Task: estimate the HSE06+D3 result for a free-standing 2D crystal of Sc₂Se₃ in No. 164 (layer number N = 1).
Answer: ionization potential 6.98 eV

Task: estimate the PBEsol result for an Au₂Ca₂AsSb(112̄0) slab in No. 156 (4.5 Å slab).
Answer: ionization potential 3.78 eV

Task: estimate the PBEsol result for Ag2In2SiS6 in Cc.
Answer: calculated widest gap near the Fermi level 0.822 eV and calculated gap between filled and empty levels 0.822 eV
As measured, it has an optical gap of 2.06 eV (single crystal, 200 K).

Task: estimate the r2SCAN result for a (112̄0)-oriented film of ZnNiIrSr (thickness ~8 Å, Ru replacing the outermost Ir atoms).
Answer: density of states within about 0.2 eV of the Fermi level 0.649 states/eV per atom, spin polarisation near the Fermi level -22.26 % and largest spin moment on one atom 1.173 μB

Q: What does r2SCAN give for the point defect Cr_{Cu} in ZnNiCu₂Te₄ in No. 121 (1 in every 8 substituted) (remark: doubtful: the cells may be in different spin or electronic states, so their differences needn't come from the stated change)?
A: The density of states within about 0.4 eV of the Fermi level is 0.648 states/eV per atom and the net spin moment of the cell is 1.847 μB.

Q: What does r2SCAN give for the point defect O_{N} (site 2 of 4) in GaIn₃N₄ in No. 156 (1 in every 16 substituted)?
A: The substitution energy is -2.26 eV.

Q: What does HSE06 give for In8Al2AsPSb8 in C222?
A: The energy of mixing from In4AlPSb4 and In4AlAsSb4 in the I-4m2 structure is -0.357 meV/atom.

Q: What does PBEsol give for InAlCuAuTe₄ in No. 5?
A: The energy of mixing from AuCuIn2Te4 and AuCuAl2Te4 in the I-4 structure is 5.632 meV/atom.

Q: What does BLYP give for Ga₄Cu₄Sr in No. 87?
A: The density of states within about 0.2 eV of the Fermi level is 0.207 states/eV per atom.

Q: What does optB86b-vdW give for a MoWSi₂(110) slab in No. 99 (11.2 Å slab)?
A: The work function is 4.69 eV.

Q: What does MACE-MPA-0 (machine-learned potential) give for a Cu₄Ag(101) slab in No. 123 (10.6 Å slab)?
A: The surface energy is 1.23 J/m².

Q: What does DD-RSH-CAM give for a neutral He interstitial in KAgZrF6 in P312 (27-atom cell)?
A: The calculated widest gap near the Fermi level is 10.04 eV and the calculated gap between filled and empty levels is 10.04 eV.

Q: What does mBEEF give for Ta₃GeN in No. 63?
A: The density of states within about 0.4 eV of the Fermi level is 0.420 states/eV per atom.

Task: estimate the HSEsol+SOC result for Sc₆S₅ in No. 12.
Answer: calculated band gap 0.00 eV

Task: estimate the r2SCAN result for O substituting for F in SrPdF6 in R-3 (1 in 24).
Answer: calculated gap between filled and empty levels 1.550 eV

Task: estimate the PBEsol result for the point defect Ni_{Co} in Heusler FeCo₂Si (1 in every 16 substituted).
Answer: density of states within about 0.4 eV of the Fermi level 1.050 states/eV per atom, spin polarisation near the Fermi level -62.96 %, net spin moment of the cell 41.05 μB and largest spin moment on one atom 2.756 μB

Task: estimate the r2SCAN result for a Sr₆GeN₂(010) slab in No. 12 (7.9 Å slab).
Answer: density of states within about 0.2 eV of the Fermi level 0.529 states/eV per atom

Task: estimate the PET-OMAD-S (machine-learned potential) result for Ga2ScAl3N4P2 in Cm.
Answer: bulk modulus 124 GPa

Task: estimate the r2SCAN result for the point defect Si_{Ge} (site 4 of 4) in Fe₂Y₃Ge₇ in No. 10 (1 in every 14 substituted).
Answer: substitution energy -0.16 eV

Q: What does PBEsol give for Zn₆Cr in No. 139?
A: The density of states within about 0.4 eV of the Fermi level is 0.460 states/eV per atom and the largest spin moment on one atom is 1.429 μB.

Task: estimate the HISS result for Cd₅SSe₄ in No. 82.
Answer: calculated band gap 1.97 eV

Task: estimate the HSE06 result for In2Ga3As4Sb in I-4m2.
Answer: calculated widest gap near the Fermi level 0.424 eV and calculated gap between filled and empty levels 0.424 eV

Task: estimate the r²SCAN+rVV10 result for Al₆Co₅Fe in No. 65.
Answer: volume 11.2 Å³ per atom

Q: What does HSE06 give for the (10-10) surface of CaZnSn in P63mc (12.0 Å film)?
A: The work function is 4.14 eV.